K2MgNiF6 (Fm-3m), at 5 GPa
functional: PET-OMat-S (machine-learned potential)
volume: 12.6 Å³/atom

YAlO3 (Imma), -2.25% uniaxial strain along [100]
functional: DFT-r2SCAN
energy relative to the unstrained cell: 6.271 meV/atom
uniaxial stress, positive in tension: -8.650 GPa

Ge3Si5 (P3m1), -3% biaxial strain in the (0001) plane
functional: GFN1-xTB (tight binding)
energy relative to the unstrained cell: 23.89 meV/atom
mean in-plane stress, positive in tension: -5.842 GPa

Ga4TeSe3 (P3m1), +1.2% uniaxial strain along [11-20]
functional: PBE+D3(BJ)
lowest optical phonon at the zone centre (negative if imaginary): 18.60 cm⁻¹